Formula, Symmetry, System, Method, Density of states within about 0.4 eV of the Fermi level [states/eV per atom]
C7 Hf5 Ti2, P1̄, "P atom occupying a C lattice site (PC) (site 2 of 4), 1 in 14", PBEsol, 0.173